| compound | space group | system | method | remark | result |
|---|---|---|---|---|---|
| diamond cubic elemental silicon | Fd-3m, no. 227 | C_Si–C_Si center, net spin moment: 1 μB for charge -1, 0 μB for charge -2 | DFT-HSE06 | the pair isn't bound at some charges; such barriers missed their lab check, and real ones can be far lower | ΔE_b for electron capture, q = -1 (classical, from potential energy curves along the configuration coordinate) 0.01 eV; Marcus-theory energy barrier to electron capture, initial charge -1 0.01 eV; Marcus barrier for valence-band hole capture by the -2 charge state 1.41 eV |
| yttrium adatom on rhodium (110) | - | - | transition-state theory on r2SCAN+rVV10 with PBEsol's prefactor | this method missed its lab check on barriers; the slab's magnetism may be an artefact | surface-diffusion hop rate per path, second-lowest-barrier direction, 25 °C 1e-08 s⁻¹; surface-diffusion hop rate per path, second-lowest-barrier direction, 100 °C 0.00011 s⁻¹; surface-diffusion hop rate per path, second-lowest-barrier direction, 250 °C 4.7 s⁻¹; surface-diffusion hop rate per path, second-lowest-barrier direction, 400 °C 1700 s⁻¹ |
| gas-phase silylation Co(acac)2 + Si2H6 → Co(SiH3)(acac) + SiH3OC(CH3)(CHC(CH3)(O)) | - | acac: acetylacetonate | PBE0-D3(BJ)//ωB97X-D3(BJ) | not checked against measurements; the saddle lies below the separated products | transition-state enthalpy relative to the free reactants at 298 K for the quartet pathway 112.0 kJ/mol |
| an extra Ru atom in amorphous Y2Si2O7 | - | mean over cells' lowest sites | DFT-r2SCAN | not checked against measurements; a learned potential made the glass | transition level (3+/4+) above E_v 0.92 eV |
| cubic yttrium(III) oxide | - | Zn_Y center, 6-fold O-coordinated Y site, mean distance 2.28 Å, total magnetic moment 1 μB for q = -2 and 0 μB for q = -3 | DFT-r2SCAN | it has rearranged away from the named sites; one charge is never the lowest (negative U); the host also self-traps holes; such energies were too low in their lab check | E_em for hole capture at q = -3 (vertical, if radiative) 2.98 eV |
| clean Ru(0001) surface | - | band of the skeletal bend at CH bonded to two C and Ru (mixed with the Ru-C stretch of CH bonded to two C and Ru; the lower in wavenumber of 2 such; one mode per cell) at the reacting site after the step C5H5* → C5H4* + H* (earlier: Cp is adsorbed alone), A_cell = 1.0 nm² | rev-vdW-DF2 | such values missed their lab check in r2SCAN+rVV10; the product may have lower forms | band position (harmonic approximation) 606 cm^-1 |
| O substituting for N at the Σ13 (510)[001] symmetric tilt grain boundary in rock-salt TiN | - | A = 0.91 nm² per solute | DFT-PBEsol | not checked against measurements | solute segregation energy to the energetically preferred site from a substitutional site in bulk TiN (negative if bound) -0.48 eV |
| OH-terminated amorphous InGaZnO4 (6.9 OH nm⁻²) | - | surface O atom (bonded to Ga, Zn and In, and to Zr of the adsorbate; 1.9 Å below the adsorbate-free surface's top heavy atom) beside the adsorbed product of the step O-H* + O-ZrCl3* → (O)2ZrCl2* + HCl (earlier: ZrCl4 binds at O-H and loses Cl as HCl), surface concentration Γ = 0.86 nm⁻² | r2SCAN ΔSCF on r2SCAN+rVV10 geometries | its lab check passed, but had no case like this; one small patch, and a learned potential made the glass; the surface is metastable, as it has a lower form; the product may have lower forms | O 1s core-level binding energy (CLBE, from the surface's pre-adsorption vacuum level, aligned to one measured peak) 534.98 eV; binding energy offset of the oxygen 1s photoemission peak from the substrate's own peak 0.43 eV; initial-state contribution to the O 1s core-level shift relative to the substrate peak 0.37 eV; screening component of the substrate-referenced oxygen 1s binding-energy shift 0.06 eV |
| amorphous GaZnO_x (Ga/Zn = 1/1) | - | no defects, quench #6 | HSE06 ΔSCF on r2SCAN geometries | such values missed their lab check; a learned potential made the glass | avg. O 1s − Ga 2p BE separation shift (sample minus β-Ga2O3 crystal) -0.07 eV; shift in the average binding-energy separation (O 1s minus Zn 2p) with respect to crystalline ZnO -0.13 eV |
| (101)-oriented alpha-cristobalite SiO2 with a silanol number of 4.9 OH/nm2 (all single silanols) | - | reaction O-SnCl3* + H2O → O-SnCl2(OH)* + HCl (co-reactant's ligand exchange; following O-H* + SnCl4 → O-SnCl3* + HCl; the grafted Sn is bonded to one O of the surface), lateral cell size 1.63 nm² | transition-state theory on HSE06-D3(BJ)//r2SCAN+rVV10 with a CCSD(T) cluster correction | r2SCAN+rVV10 missed its lab check on barriers; the products lie above the transition state | log10 of the rate constant (s⁻¹) for reaction from the adsorbed state at 400 °C 5.4 |
| amorphous InGaO_x (In/Ga = 3/1) | - | Ga atom (bonded to 4 O; 3.82 Å from the defect) at an O vacancy (charge +2; the missing O was bonded to 3 In; nearest metals In at 2.2 Å, In at 2.3 Å, In at 2.4 Å, Ga at 3.6 Å and Ga at 3.8 Å) | HSE06 on r2SCAN geometries | such values missed their lab check; a learned potential made the glass; includes a lasting rearrangement of the glass | ⁷¹Ga NMR quadrupolar coupling parameter C_Q -15.8 MHz |
| aqueous cleavage of the Hf-N bond of Hf(NH2)3-NHHf(NH2)3 (a cluster model of a nitrogen-rich nitride of Hf) by HF2⁻ | - | 3 additional explicit H₂O, etchant at 1 mol L⁻¹, path starting with binding of the new group at the metal center | r2SCAN-D4/SMD//B3LYP-D4 | this method missed its lab check; the change with temperature is unreliable; the metal has fewer neighbors than in many solids, so may react far more easily than its film; the metal may hold too few waters; ωB97M-V's barriers on metals are below measured ones; forms with a further bridge, which can be much lower, were left out | log10 k (Eyring, per bond, k in s⁻¹, 80 °C, 1 M etchant) 6.6 |
| NO adsorbed on the (111) surface of Ir precovered with 2.5 Me-amd per nm² | - | 1.61 nm² cell, Me-amd: N,N'-dimethylacetamidinate | rev-vdW-DF2 | - | net QTAIM charge on the adsorbate -0.68 e; work function change upon adsorption, ΔΦ 0.11 eV; ω_max of the adsorbate (harmonic) 1335 cm^-1 |
| protolysis reaction IrF6(g) + (CH3)2NNH2(g) → Ir(CH3N(CH3)NH)F5(g) + HF(g) | - | - | ωB97X-D3(BJ) | - | ΔS‡(298 K, 1 bar) relative to separated reactants on the doublet surface -158.6 J/(mol K); change in zero-point energy on going from the free reactants to the doublet transition state -7.1 kJ/mol |
| first intermediate in the aqueous cleavage of the Si-Si bond of Si(OH)F-Si on an edge of a ten-atom cage cut from silicon and capped with H, as on a (100) face (a cluster model of silicon) by water (helped by H3PO4) | - | 3 further explicit waters, etchant at 1 mol/L, associative path; at this point: adduct | B3LYP-D4/C-PCM | - | silicon–silicon separation along the bond to the leaving group 2.362 Å |
| amorphous ZrO2 | - | reaction Zr-O + H2S → Zr-SH + H-O of one molecule with one Zr-O bond, at one 2.18 Å bond picked as typical, with the attacked Zr bonded to 7 O, and the leaving O to 3 Zr at angles of 102° and 103° to the bond, at the transition state | r2SCAN+rVV10 | a learned potential made the glass; other bonds change too; the attacked bond doesn't fully break; a higher saddle may lie on the way | imaginary frequency (rest of the glass fixed) 504 cm^-1; r(Zr_attacked–O_leaving) 2.19 Å; distance between the attacked Zr and the S of the molecule 2.75 Å; distance between the attacking molecule's sulfur and the transferring hydrogen 1.55 Å; distance d(O–H) between the leaving and transferred atoms 1.28 Å |
| SiO2 on 4H-SiC(1-100) | - | O atom (bonded to 1 C at 1.45 Å and 1 Si at 1.63 Å with an angle of 118°; 2.6 Å from the defect's centre; 1.0 Å into the amorphous SiO2 from the interface) at a Si dangling bond (backed by three C) (charge -1; 0.2 Å into the 4H-SiC from the interface) in a stack | PBEsol ΔSCF on HSE06 geometries | atoms' shifts narrowly missed their lab check; one small model of the interface | O 1s chemical shift relative to the same atom in the absence of the defect -1.10 eV; initial-state contribution to the O 1s core-level shift relative to the same atom without the defect -0.81 eV; O 1s ΔBE, final-state part (with defect minus without, same atom) -0.29 eV |
| amorphous GaZnO_x (Ga/Zn = 1/2) | - | Zn atom (bonded to 4 O; 3.83 Å from the defect) at an O vacancy (charge 0; the missing O was bonded to 2 Ga and 2 Zn; nearest metals Ga at 1.5 Å, Zn at 1.5 Å, Ga at 1.9 Å, Zn at 2.9 Å and Ga at 3.5 Å) | DFT-r2SCAN | not checked against measurements; a learned potential made the glass; with the core hole its sign may differ | Zn 1s XPS binding energy shift (initial-state approximation) referenced to the mean of all Zn sites in the defect-free film 0.17 eV; initial-state ΔBE(Zn 1s) vs. the same atom without the defect 0.10 eV |
| MoSi2 | I4/mmm | O migration by the interstitial mechanism, in the slowest direction, along [001] | RPBE + harmonic transition-state theory on rescaled r2SCAN geometries and vibrations | not checked against measurements | common logarithm of the diffusion constant in m² s⁻¹ at 100 °C -18.7; common logarithm of the diffusion constant in m² s⁻¹ at 400 °C -12.9; common logarithm of the diffusion constant in m² s⁻¹ at 800 °C -10.4; diffusion E_a (local Arrhenius slope, 400 °C) 0.94 eV; log10 of the diffusion pre-exponential factor D_0 (m²/s) at 400 °C -5.9 |
| gaseous ZnCl(NEt2) | - | name: chloro(diethylamido)zinc | binary-encounter-Bethe (BEB) theory on Hartree-Fock orbitals with an ωB97M-V threshold | this method missed its lab check | σ_max (total electron-impact ionization) 18.3 Å² |
| GaN (gallium(III) nitride) | P6_3mc, no. 186 | Ga PKA, wurtzite phase, primary knock-on atom with 4 N nearest neighbors, 192-atom simulation cell, T = 0 K, initial velocity toward one of them ~3° off the bond, 3° from the vector to a nearest neighbor and 108° from the c-axis, aimed 0.1 Å wide of the N atom 1.9 Å ahead, one 27.1 eV recoil event | r2SCAN molecular dynamics | - | displacement of the primary knock-on atom from its lattice site at 5.2 fs 0.44 Å; displacement of the primary knock-on atom from its lattice site at 7.81 fs 0.64 Å; displacement of the primary knock-on atom from its lattice site at 11.68 fs 0.89 Å; displacement of the primary knock-on atom from its lattice site at 17.33 fs 1.16 Å; displacement of the primary knock-on atom from its lattice site at 26.34 fs 1.50 Å; displacement of the primary knock-on atom from its lattice site at 39.35 fs 1.85 Å |
| beta-gallia | C2/m, no. 12 | N_O–N_O center, charge +2, at a 3-fold site of O, Ci symmetry, local vibrational mode: the only one, mainly a stretch of N-N | HSE06 at r2SCAN's lattice | its lab check passed, but had no case like this | harmonic wavenumber ν̃ 1643 cm^-1 |
| CuAl2 (copper dialuminide) | I4/mcm, no. 140 | freestanding 3.11 nm thick membrane with (110) surface orientation, made, 29 atomic layers, Al termination on both faces, as-cut d_12 = 1.35 Å to the subsurface Al layer, ordered O overlayer on the top face, coverage 4.9 atoms nm⁻², T = 300 K, I ∥ [001] | RPBE on rescaled r2SCAN geometries | not checked against measurements | Sharvin conductance per unit width with E_F shifted by -0.2 eV 27.6 G₀/nm; Sharvin conductance per unit width with E_F shifted by -0.1 eV 28.8 G₀/nm; Sharvin conductance per unit width with E_F shifted by +0.1 eV 26.6 G₀/nm; Sharvin conductance per unit width with E_F shifted by +0.2 eV 26.0 G₀/nm |
| amorphous In-Ga-Zn oxide (In:Ga:Zn = 2:3:1) | - | Ga atom (bonded to 4 O; 3.56 Å from the defect) at an O vacancy (charge +2; the missing O was bonded to 1 In and 2 Ga; nearest metals Ga at 1.9 Å, In at 2.0 Å, Ga at 2.2 Å, In at 2.9 Å and Ga at 3.6 Å) | DFT-r2SCAN | such values missed their lab check; a learned potential made the glass; includes a lasting rearrangement of the glass | ⁷¹Ga NMR quadrupolar coupling parameter C_Q -15.3 MHz; quadrupolar asymmetry 0.70 |
| 4H-carborundum | - | V_Si–F_i center, quasi-cubic Si site, spin moment 2 μB in charge state -1 and 1 μB in charge state -2 | HISS | the spin is unsure; such values missed their lab check | reorganisation energy λ for q = -1, starting at the q = -2 equilibrium geometry 0.48 eV; Huang–Rhys factor in charge state -1, starting from the geometry of charge state -2 8.8; effective vibrational energy ħΩ of the charge -1 state along the -1/-2 configuration coordinate 48 meV; reorganisation energy λ for q = -2, starting at the q = -1 equilibrium geometry 0.50 eV; Huang–Rhys factor in charge state -2, starting from the geometry of charge state -1 9.1; effective vibrational energy ħΩ of the charge -2 state along the -1/-2 configuration coordinate 49 meV |
| amorphous HfO2 with 6.7 F atoms/nm² | - | surface Hf atom (bonded to 7 O, and to F of the adsorbate; 4.5 Å below the adsorbate-free surface's top heavy atom) beside reacted F2 (split into 2 × F (on Hf)), surface concentration Γ = 0.84 nm⁻² | r2SCAN+rVV10 | one small patch, and a learned potential made the glass; the surface is metastable, as it has a lower form; other products may be lower | shortest Hf–O bond 2.00 Å; maximum Hf–O bond length 2.31 Å; Hf–F bond length to the adsorbate 2.34 Å |
| Al(CH3CH(CH2)CH3)2Cl* → Al(CH3CH(CH2)CH3)2* + Cl* step on η2-CuAl(001), Al/Cu-terminated, Miller indices for b < c < a | - | - | rev-vdW-DF2 | - | TS Al···Cl distance (bond cleavage) 4.54 Å; magnitude of the imaginary vibrational wavenumber at the saddle point, slab kept rigid 17 cm^-1; net Bader charge of the adsorbate at the transition state -0.50 e; ZPE correction to the forward barrier -0.02 eV |
| heavily Be-doped Si3Ge (P-4m2) with 2.08% substitution on the Si sublattice (7.5×10²⁰ cm⁻³) | - | ordered alloy, periodic neutral dopants, site beside 2 Si and 2 Ge, undoped r2SCAN lattice, site symmetry mm2, no SOC | HSE06 on r2SCAN geometries | this method missed its lab check; another form is close in energy, and other methods may prefer it | computed energy gap change of the dopant-free host with an equal number of holes in a homogeneous neutralizing background -0.019 eV; optical mass m_opt with the acceptors replaced by host atoms and jellium at the same hole count 0.371 m_0; unscreened intraband plasma energy ħω_p of the undoped host cell charged with an equal number of holes in jellium 2.37 eV |
| clean Mo(110) surface | - | I atom (bonded to H, and to 2 Mo of the surface) of intact adsorbed HI, surface concentration Γ = 0.89 nm⁻² | PBEsol ΔSCF on r2SCAN+rVV10 geometries | not checked against measurements; at best metastable, as a reacted form is lower | I 3d5/2 binding energy shift relative to I bonded to H in gas-phase HI (work function of the adsorbate-free surface added) -1.88 eV |
| rutile germanium oxide | P4_2/mnm, no. 136 | B_i center, in the q = +3 charge state | PBEsol (partly with r2SCAN force constants) + T-matrix | not checked against measurements; the defect's scattering is probably a little low; a charged defect's resonance can depend on the cell's size | f_res,min from the phonon scattering phase shifts, sharp or broad resonance 5.9 THz |
| Ni(tmeda)Cl2* + Al(CH3)3* → Ni(tmeda)Cl* + Al(CH3)3Cl* on Al-terminated NiAl(100) | - | tmeda: tetramethylethylenediamine | harmonic transition-state theory on rev-vdW-DF2 | this method missed its lab check on barriers; the barrier may be far too high, as the path may not begin at the reactant's lowest pose; only an estimate, as no saddle converged | common logarithm of the rate constant of the forward reaction in s⁻¹ per site, at 200 °C and unit coverages 9.9; common logarithm of the rate constant of the forward reaction in s⁻¹ per site, at 300 °C and unit coverages 10.5; common logarithm of the rate constant of the forward reaction in s⁻¹ per site, at 400 °C and unit coverages 10.9 |
| As2Se3 | C2/m | K on As's site, on the 4i site with 3 Se neighbours at a mean 2.47 Å, with the pure elements as reservoirs | DFT-HSE06 | not checked against measurements | formation energy with the Fermi level at midgap -1.38 eV; defect charge state q (E_F at midgap) -2 e; formation energy at the VBM for charge state 0 -0.93 eV; formation energy at the VBM for charge state -2 -0.36 eV |